DFT results

Within r²SCAN ΔSCF, an In atom (neighbours O at 2.08, 2.11, 2.14, 2.14 and 2.24 Å; nearest metal In at 3.19 Å) in amorphous indium gallium zinc oxide with an atomic ratio of In:Ga:Zn = 4:2:3 (defect-free quenched configuration #3) (remark: not checked against measurements; a learned potential made the glass) is found to have a core-level In 3d binding-energy shift (relative to its element's mean in the defect-free film) of -0.01 eV.
Within r²SCAN+rVV10, one Ne atom in amorphous Nb2O5 (at one cell's bottleneck, in a ring of 6 Nb and 6 O atoms, centred 2.04 Å from the nearest atom of the undisturbed glass, closest contact Ne to O 2.56 Å, at the transition state) (remark: a learned potential made the glass; bonds of the glass change) is found to have a harmonic wavenumber of the guest with the glass held still (highest mode) of 220 cm-1 and a harmonic wavenumber of the guest with the glass held still (2nd highest mode) of 160 cm-1.
an isolated pair of neutral In and Ta atoms (lowest electronic state found, classical scattering by the repulsive part of the potential, by centre-of-mass energy) was studied in scalar-relativistic ωB97M-V (remark: not checked against measurements), where its momentum-transfer cross section (at 100 eV) equals 5.48 Å², its momentum-transfer cross section (at 300 eV) equals 3.51 Å², its momentum-transfer cross section (at 1000 eV) equals 2.02 Å² and its momentum-transfer cross section (at 3000 eV) equals 1.14 Å².
Within GGA-PBEsol, a tungsten-electrode MIM stack, W(110)/a-Al2O3/W(110) (the stack's interface 1) (remark: one small model of the interface; the same calculation in HSE06 failed its lab check on electron barriers) is found to have a hole barrier from the Fermi level to the oxide's VBM of 2.87 eV.
Within TASK on r²SCAN geometries, the intrinsic stacking fault on (111) in gallium arsenide (space group F-43m, no. 216) (image separation of 46 Å) (remark: not checked against measurements; a shift away from the gap comes only from the repetition) is found to have a computed band gap narrowing of 0.010 eV, a valence band edge relative to the perfect crystal's of 0.020 eV and a conduction band edge relative to the perfect crystal's of 0.010 eV.
Within rev-vdW-DF2, C adsorbed on Si-terminated IrSi(011) (axes b < a < c, 1.3 C atoms/nm², most stable site) (remark: this method missed its lab check on pure metals) is found to have an adsorption energy (C taken from gaseous CH4 minus 2 H2, negative if exothermic) of 2.77 eV.
Within HSE, Br on Se's site in As2Se3 (space group C2/m) (on the 4i site with 3 As neighbours at a mean 2.62 Å) (remark: this method missed its lab check) is found to have a highest stable charge of 1 e and a lowest stable charge of -1 e.
Within rev-vdW-DF2, an adlayer of PhMe on Mo(110) (1.12 nm² cell) (remark: a forced packing, past saturation) is found to have a work function (3.6 per nm²) of 2.93 eV and a mean Bader charge per adsorbate (3.6 per nm²) of -1.14 e.
Within transition-state theory on rev-vdW-DF2//r²SCAN+rVV10, the reaction O-H* + MoCl5 → O-MoCl4* + HCl at a full inhibitor layer of (dimethylamino)trimethylsilane (bound by SiMe3(NMe2) + H* → SiC3H9* + C2H7N; 2.5 per nm²) on a-HfO2 with a surface OH coverage of 6.7 per nm² (1.19 nm² surface unit cell, gas-phase pressure of 10 Pa) (remark: not checked against measurements; from a constrained structure, not a true saddle; one patch of a glass that a learned potential made; with estimated vibrations) is found to have a Arrhenius activation energy of the reaction from the adsorbed state (400 °C) of 0.64 eV, a log10 of the rate constant of the reaction from the adsorbed state in s⁻¹ (400 °C) of 5.9 and a log10 of the reaction probability per collision (400 °C) of -7.1.
Within rev-vdW-DF2 on r²SCAN+rVV10 geometries, the reaction Si-H + NH3 → Si-NH2 + H2 of one molecule with one Si-H bond in Si46N32C26H28 model of a-SiCN:H at 21 at% H (averaged over 3 representative bonds) (remark: the same calculation in r2SCAN+rVV10 missed its lab check on reaction energies; the glass is a bond-switching model; this glass's gap and easiest reactions may be those of defects) is found to have a reaction energy (from the free gas and the empty glass, with the by-product removed to the gas, negative if favourable) of 0.04 eV.
gaseous MgCl (name: magnesium monochloride) was studied in binary-encounter-Bethe (BEB) theory on Hartree-Fock orbitals with an ωB97M-V threshold (remark: not checked against measurements), where its total electron-impact ionization cross section at 8 eV equals 0.0825 Å², its total electron-impact ionization cross section at 10 eV equals 0.609 Å², its total electron-impact ionization cross section at 12 eV equals 1.14 Å², its total electron-impact ionization cross section at 15 eV equals 2.49 Å², its total electron-impact ionization cross section at 20 eV equals 4.23 Å² and its total electron-impact ionization cross section at 30 eV equals 5.94 Å².
t-ZrO2 (space group P42/nmc) with 6.25% Sn on cation sites and 3.12% uncompensated V_O per O site (zero external stress, random alloy modelled by one Zr30Sn2O62 SQS) was studied in r²SCAN+rVV10 (remark: not checked against measurements), where its shortest edge of the pseudocubic cell equals 5.088 Å, its middle edge of the pseudocubic cell equals 5.089 Å and its longest edge of the pseudocubic cell equals 5.209 Å.
Within r²SCAN, F occupying the oxygen site in amorphous 10:1:1 In-Ga-Zn oxide (total charge +1, fluoride configuration, F forming a 1.92 Å bond to Ga and a 2.35 Å bond to In) (remark: a learned potential made the glass) is found to have a highest harmonic wavenumber of the defect's atoms, with the host held of 378 cm-1 and a Bader charge of that F of -0.81 e.
An In atom (bonded to 5 O; 3.98 Å from the defect) at interstitial H (charge -1; as a hydroxyl; nearest metals Zn at 2.4 Å, Ga at 2.4 Å, Zn at 2.5 Å, In at 2.7 Å and In at 2.8 Å) in amorphous InGaZnO4 was studied in r²SCAN (remark: not checked against measurements; a learned potential made the glass; metals trap two of the electrons, and in HSE06 such forms are almost never as stable as charge +1; without the cell's charged background, about 0.2 eV higher per unit of positive charge; with the core hole its sign may differ), where its initial-state In 1s binding-energy shift (relative to its element's mean in the defect-free film) equals 0.01 eV and its initial-state In 1s binding-energy shift (relative to the same atom without the defect) equals 0.01 eV.
the bond-breaking step that turns adsorbed SiI3 into adsorbed SiI2 plus iodine adatom on Ni/Si-terminated NiSi(111) was studied in rev-vdW-DF2 (remark: not checked against measurements; the surface itself rearranges; a bond is so stretched that an adsorbate may be little more than its pieces), where its reaction energy (each species adsorbed separately) equals -0.79 eV.
the gas-phase dissociative ionization e⁻ + AlMe2(OH2) → AlMe2⁺ + H2O + 2 e⁻ was studied in B2GP-PLYP-D3(BJ)//ωB97X-D3(BJ) (remark: not checked against measurements), where its thermochemical threshold energy at 0 K equals 6.59 eV.
Within rev-vdW-DF2, Ag_Pt in free-standing monolayer 1T-PtS2 (remark: not checked against measurements) is found to have a formation energy when neutral (from fcc Ag and fcc Pt) of 2.57 eV.
The reaction N-SiH2Cl* + N2H4 → N-SiH2(NHNH2)* + HCl (co-reactant's ligand exchange; following N-H* + SiH2Cl2 → N-SiH2Cl* + HCl; the grafted Si is bonded to one NH of the surface) on β-Si3N4(0001) with mixed NH2 (6.0 per nm²) and NH (6.0 per nm²) termination (in-plane supercell area 1.50 nm²) was studied in transition-state theory on ωB97M-V//r²SCAN+rVV10 with a CCSD(T) cluster correction (remark: r2SCAN+rVV10 missed its lab check on barriers; the products lie above the transition state), where its log10 of the rate of crossing the barrier in s⁻¹ (from the gas at 1 Torr, per free site, 100 °C) equals -2.7, its log10 of the rate of crossing the barrier in s⁻¹ (from the gas at 1 Torr, per free site, 200 °C) equals -2.1, its log10 of the rate of crossing the barrier in s⁻¹ (from the gas at 1 Torr, per free site, 300 °C) equals -1.6, its log10 of the rate of crossing the barrier in s⁻¹ (from the gas at 1 Torr, per free site, 400 °C) equals -1.3, its log10 of the rate constant of crossing the barrier in s⁻¹ (from the adsorbed state, 100 °C) equals 2.9 and its log10 of the rate constant of crossing the barrier in s⁻¹ (from the adsorbed state, 200 °C) equals 4.6.
The initial uptake of tricarbonyl(trimethylenemethane)ruthenium after the inhibitor acetylacetone (enol) (100 Pa; a full layer wherever it stays) on clean (001) surface of C54-phase TiSi2 compared with an amorphous SiO2 surface bearing 4.1 OH/nm² (at 10 Pa precursor) was studied in transition-state theory on rev-vdW-DF2//r²SCAN+rVV10 (no better than guessing on published processes) (remark: this method missed its lab check on sticking probabilities; first steps on ideal surfaces, not a film's selectivity; one patch of a glass that a learned potential made; the limits are for a further step that takes 1 s or no time; the reference surface relaxed to a lower form; the slab has a lower form; this approach missed its lab check on selectivity; uptake on TiSi2(001) is rough), where its lower limit of log10 of the uptake rate on TiSi2(001) over that on SiO2 (150 °C) equals -25.5, its lower limit of log10 of the uptake rate on TiSi2(001) over that on SiO2 (250 °C) equals -21.0, its lower limit of log10 of the uptake rate on TiSi2(001) over that on SiO2 (350 °C) equals -17.7, its upper limit of log10 of the uptake rate on TiSi2(001) over that on SiO2 (150 °C) equals -21.2, its upper limit of log10 of the uptake rate on TiSi2(001) over that on SiO2 (250 °C) equals -15.1 and its upper limit of log10 of the uptake rate on TiSi2(001) over that on SiO2 (350 °C) equals -10.7.
Within GGA-PBEsol, zinc and silicon co-doped zinc blende AlN, 25 at.% Zn and 25 at.% Si on the cation sublattice (zero external stress, random alloy modelled by one Al24Zn12Si12N48 SQS) (remark: the same calculation in HSE06 missed its lab check) is found to have a computed band gap (counting any defect levels) of 1.96 eV.
An O atom (bonded to 3 In and 1 Ga at 1.83 to 2.23 Å) in amorphous indium gallium zinc oxide with an atomic ratio of In:Ga:Zn = 3:1:2 (defect-free quenched configuration #3) was studied in r²SCAN with semicore states (remark: such values missed their lab check; a learned potential made the glass), where its quadrupole coupling C_Q of ¹⁷O equals 2.19 MHz.
Within LAK + Boltzmann transport with a constant mean free path, L12 Cu3Au (space group Pm-3m) (r2SCAN structure) (remark: not checked against measurements) is found to have a transverse orbital magnetoresistance Δρ/ρ (averaged over three axes, with field times mean free path at 100 T nm) of 2.4 %, a transverse orbital magnetoresistance Δρ/ρ (averaged over three axes, with field times mean free path at 1000 T nm) of 44 %, a longitudinal orbital magnetoresistance Δρ/ρ (averaged over three axes, with field times mean free path at 100 T nm) of 0.53 % and a longitudinal orbital magnetoresistance Δρ/ρ (averaged over three axes, with field times mean free path at 1000 T nm) of 9.7 %.
Within HSE06 + transition-state theory with a kT/h prefactor, an O vacancy near the interface of amorphous Al2O3 on cubic bixbyite In2O3(001) (1.1 Å into the amorphous Al2O3 from interface 2, total charge +1, reaction: H in the O vacancy → the vacancy + H on a nearby anion) (remark: one path at one site in one model; an end point may not be fully relaxed; more than one step, with one saddle converged; the products have a lower arrangement; not checked against measurements) is found to have a log10 of the zero-point-corrected reverse rate per second (at 125 °C) of 1.7 and a log10 of the zero-point-corrected reverse rate per second (at 400 °C) of 6.5.
Within ωB97M-V/SMD//B3LYP-D4, the second intermediate in the aqueous cleavage of the Si-N bond of SiF2-NH in the ring SiF2NH(SiH2NH)2 (a cluster model of silicon nitride) by HF with H3O⁺ (3 further explicit waters, etchant at 1 mol/L, its parts already together, associative path; at this point: adduct) is found to have a Si-N Wiberg bond order (bond to the leaving group) of 0.43, an intrinsic atomic orbital charge on the central Si of 1.95 e and an intrinsic atomic orbital charge on the leaving N of -0.95 e.